{"compound": "NbWPd2", "space_group": "Pmmm", "method": "OFR2", "remark": "doubtful", "⟨vF⟩ [10⁵ m/s]": 4.081}
{"compound": "CdScAsS", "space_group": "R3m", "method": "DFT-r2SCAN", "orientationally averaged electronic relative permittivity εr,∞": 6.735, "isotropically averaged refractive index n(λ → ∞)": 2.595}
{"compound": "Ca4MgZnO6", "space_group": "C2/m", "method": "BEEF-vdW", "calculated VBM–CBM gap [eV]": 3.46}
{"compound": "PH4Br (phosphonium bromide)", "space_group": "P4/nmm", "method": "HSE06+D3", "V/N [Å³ per atom]": 13.1}